First-principles data

## rearranged form of bare C54-TiSi2(001), after adsorbing 0.6 H per nm², reaction 1/2 H2(g) → H(surface), 1.57 nm² cell
RPBE//r2SCAN+rVV10 results
remark: not checked against measurements
avg. reaction energy, zero to current coverage: -0.13 eV

## V_O with added F near the a-HfO2/a-InGaZn4O7 interface, distance from interface 1 into the amorphous HfO2: 1.0 Å
r2SCAN results
remark: one site in one model; the defect moves or rebonds away from this site; a lower structure may be missing; not checked against measurements
F binding energy relative to interstitial F 4.1 Å into a-HfO2, positive if bound, EF at the VBM of a-InGaZn4O7: -0.78 eV
binding energy (positive if bound) relative to interstitial F 4.1 Å into the amorphous HfO2, Fermi level at mid-gap of amorphous InGaZn4O7: 0.35 eV
binding energy of F relative to interstitial F at 4.1 Å into the amorphous HfO2, positive for bound, EF at the a-InGaZn4O7 CBM: 0.35 eV

## gas-phase reaction MoF3 → MoF2 + F
ωB97M(2)//PBE0-D3(BJ) results
bond dissociation energy at 298 K (as an enthalpy): 527.7 kJ/mol

## Ta4N5 in I4/m, No. 87, interstitial Cu diffusion
r2SCAN results
copper Bader net charge in the minimum-energy state: 0.71 e
magnetic moment of Cu in the lowest-energy state: 0.0 Bohr magnetons
defect-induced volume change upon relaxation, lowest-energy state: 4.8 Å^3
shortest Cu–N interatomic distance in the most stable configuration: 2.12 Å

## AlN(0001), with three F for every four top Al atoms, etch step *AlF2 + HCl(g) → *AlF2-Cl + H (on 1 N) (HCl splitting its H-Cl bond), lateral cell area of 1.00 nm²
rev-vdW-DF2//r2SCAN+rVV10 results
remark: not checked against measurements; the polar slab has an unscreened field
pre-reaction adsorption energy, negative for a bound state: -1.08 eV

## hydroxylated m-HfO2(-111) with 2.3 terminal and 2.3 bridging OH groups per nm², band of the bend of CH bonded to two C (the 6th highest in wavenumber of 9 such; 3 modes per cell) at the reacting site after the step OH* + aniline → NHPh* + H2O, lateral cell size 1.3 nm²
rev-vdW-DF2 results
remark: not checked against measurements; the product may have lower forms
IR intensity per cell with the field normal to the surface: 2.4 km/mol

## wurtzite ZnO with 6.25% uncompensated vacancies on the oxygen sublattice, no external stress, supercell composition Zn48O45
PBEsol results
remark: not checked against measurements
longitudinal sound velocity v33^D: 5.96 km s⁻¹

## a free-standing (-101) film of 8 cation layers cut from monoclinic (P21/c) Hf0.5Zr0.5O2, Hf and Zr in alternate planes, with 1 HF taken up on each face per 35 Å² cell
one-shot HSE06 on r2SCAN+rVV10 orbitals and geometries results
remark: not checked against measurements; sensitive to the arrangement of H; the k-mesh can miss a band edge
E_vac − E_VBM averaged over both surfaces: 8.36 eV
χ (mean of both faces): 2.77 eV
theoretical bandgap (counting any surface states): 5.60 eV

## gas-phase reaction SnMe3(NH2) → SnMe3 + NH2
a collision-limit estimate on ωB97M(2)//PBE0-D3(BJ) results
remark: not checked against measurements
log10 of the upper-bound first-order rate constant (s⁻¹) in the high-pressure limit at 200 °C: -18.7
log10 of the upper-bound first-order rate constant (s⁻¹) in the high-pressure limit at 300 °C: -12.4
log10 of the upper-bound first-order rate constant (s⁻¹) in the high-pressure limit at 400 °C: -7.9

## reactant complex (RC) for TiBr4 + CH3CH(CH3)OH → Ti(CH3CH(CH3)O)Br3 + HBr (protolysis, gas phase), singlet spin state
ωB97M-V//ωB97X-D3(BJ) results
remark: not checked against measurements
relative enthalpy at 298 K (vs. separated reactants): -54.1 kJ/mol

## CsCl-type HfRh, cell and coordinates from the r²SCAN meta-GGA
LAK results
remark: the lattice has imaginary phonons at 295 K in one or more functionals
G/A (ballistic) across (001): 1.10 ×10¹⁵ S/m²
G/A (ballistic) across (110): 1.21 ×10¹⁵ S/m²
G/A (ballistic) across (111): 1.26 ×10¹⁵ S/m²

## CH3C(C)O_ads on iridium (111)
r2SCAN+rVV10//rev-vdW-DF2 results
remark: the same calculation in rev-vdW-DF2 missed its lab check
formation energy E_f with respect to gaseous CH4, H2O and H2: 3.14 eV

## Pt in Fm-3m, C trapped at a vacancy, C next to 5 Pt, including the vacancy's formation, C taken from CH4 with release of H2
r2SCAN results
remark: not checked against measurements; run without spin, though r2SCAN would give the crystal moments
energy of solution ΔE_sol (ZPE not included): 3.39 eV
dissolution energy including zero-point vibrational energy: 2.83 eV

## 2×1-reconstructed (100) face of silicon with one hydrogen atom chemisorbed on every dimer atom, band of the bend of SiH bonded to three Si (6 modes per cell) at the reacting site before the step Si-H* + Hf(NEtMe)4 → Si-Hf(NEtMe)3* + HNEtMe, lateral cell size 1.2 nm²
rev-vdW-DF2 results
intensity-weighted mean harmonic frequency: 591 cm⁻¹

## isolated neutral Ge–As atom pair, collision treated classically, repulsive wall only, lowest state found, as a function of relative translational energy
scalar-relativistic r2SCAN results
remark: not checked against measurements
MTCS at 100 eV: 3.79 Å²
MTCS at 300 eV: 2.38 Å²
MTCS at 1000 eV: 1.35 Å²
MTCS at 3000 eV: 0.694 Å²

## MoP in P-6m2, free-standing 4.93 nm thick (0001) film, 31 atomic layers, both faces Mo-terminated
PBEsol + non-self-consistent spin-orbit coupling on rescaled r2SCAN geometries results
g(EF), electronic density of states per atom at the Fermi level: 0.461 states/(eV atom)

## amorphous In-Zn oxide (In:Zn = 5:1), O atom (bonded to 3 In and 1 Zn at 2.01 to 2.27 Å), defect-free, quenched sample 2
r2SCAN with semicore states results
remark: such values missed their lab check; a learned potential made the glass
¹⁷O quadrupole coupling C_Q (eQV_zz/h): 5.20 MHz

## cleavage of hydrogen from surface-bound CH2CH, with C2H2 and H both staying adsorbed, on Al3Ti(110) terminated by aluminum
harmonic transition-state theory on RPBE//rev-vdW-DF2 results
log10 of the forward rate constant in s⁻¹ at 200 °C: 6.0
log10 of the forward rate constant in s⁻¹ at 300 °C: 7.2
log10 of the forward rate constant in s⁻¹ at 400 °C: 8.0
log10 of the reverse rate constant in s⁻¹ at 300 °C, per site at unit coverages: 7.7

## Si2N2O in Cmc21, B on Si's site next to interstitial H, charge -1, spin 1/2, about C1 symmetry, nucleus: Si with 1 O at 1.63 Å and 3 N at 1.72 to 1.73 Å, 2.84 Å from the atom with the most spin
HSE06 results
remark: this charge is never the stable one
atomic spin population (Voronoi partitioning): -0.001 electrons
PAW-sphere p spin population of the atom: -0.001 electrons

## gas-phase dissociation Ga(EtCp)Me2⁺ (rearranged) → GaMe2 + EtCp⁺
ωB97M-V//ωB97X-D3(BJ) results
remark: not checked against measurements; a ground state's spin is unsure
dissociation energy D_0: 3.47 eV

## polar o-phase (Pca21) ZrO2 (111) film with 5 layers of metal ions and vacuum on both sides, polar axis along c, 2 O replaced by NH on each surface per 46 Å² cell
r2SCAN+rVV10 results
remark: not checked against measurements; includes the effect of the field from its faces' net charge
slab excess energy over the bulk crystal and isolated NH3 and H2O at 0 K, divided by the combined area of both faces: 2.280 J m⁻²
excess energy over the bulk monoclinic (P21/c) polymorph and free NH3 and H2O molecules at 0 K: 685.9 meV per cation
substitution energy relative to the clean slab, per O replaced by NH, with NH3 as reactant and H2O as by-product (negative if exothermic): 0.987 eV

## the reaction RhCl(PF3)2* + B* → Rh(PF3)2* + BCl* on Rh(211)
harmonic transition-state theory on RPBE//rev-vdW-DF2 results
remark: a bond is so stretched that an adsorbate may be little more than its pieces; the barrier may be far too high, as the path may not begin at the reactant's lowest pose; the path may not begin at the reactant's pose
log10 of the forward rate constant in site⁻¹ s⁻¹ at 200 °C and unit coverages: -2.7
log10 of the forward rate constant in site⁻¹ s⁻¹ at 300 °C and unit coverages: -0.1
log10 of the forward rate constant in site⁻¹ s⁻¹ at 400 °C and unit coverages: 1.7

## hydrogenated amorphous silicon-carbon alloy (a-SiC:H) with 42 at.% H (model composition Si40C44H60), reaction Si-Si + H2 → Si-H + H-Si of one molecule with one Si-Si bond, at one 2.28 Å bond picked as typical, with the attacked Si bonded to 2 C and 2 Si, and the leaving Si to 3 C and 1 Si at angles of 103°, 112° and 117° to the bond, in the product
r2SCAN+rVV10 results
remark: the glass is a bond-switching model
Si(attacked)–Si(leaving) distance: 3.22 Å
Si–H distance (attacked atom to the molecule's attacking atom): 1.49 Å
d(H_attacking–H_transferred): 3.41 Å
distance between the leaving-group silicon and the transferring hydrogen: 1.47 Å

## adsorbate-free Ru(0001), surface Ru atom (bonded to H and 9 Ru; level with the adsorbate-free surface's top heavy atom; one of 4 alike) beside reacted SiH2Cl2 (split into Cl2Si (on Ru) and 2 × H (on Ru)), adsorbed at an areal density of 0.99/nm²
r2SCAN ΔSCF on r2SCAN+rVV10 geometries results
remark: its lab check passed, but had no case like this; other products may be lower
BE(Ru 3d5/2) relative to the Fermi edge with single-line experimental calibration: 279.68 eV
Ru 3d5/2 CLS relative to the substrate component: -0.31 eV
Ru 3d5/2 initial-state shift vs. the substrate line: -0.23 eV
Ru 3d5/2 final-state shift vs. the substrate line: -0.08 eV